Simulation summary

MgGaSiAs3 (space group P2221) by DFT (r2SCAN) → EPC constant λ at a p-type doping level of 0.1 holes/atom (r2SCAN) 0.67, ω_log (r2SCAN, 0.1 holes/atom) 13.1 meV, superconducting critical temperature Tc at a hole doping of 0.1 per atom (anisotropic theory, r2SCAN) 4.6 K, r2SCAN superconducting transition temperature at a doping of 0.1 holes per atom 4.2 K
beta-gallium selenide (space group P6_3/mmc) by DFT (r2SCAN) → EPC constant λ at a p-type doping level of 0.1 holes/atom (r2SCAN) 0.46, ω_log (r2SCAN, 0.1 holes/atom) 9.6 meV, superconducting critical temperature Tc at a hole doping of 0.1 per atom (anisotropic theory, r2SCAN) 1.0 K, r2SCAN superconducting transition temperature at a doping of 0.1 holes per atom 0.8 K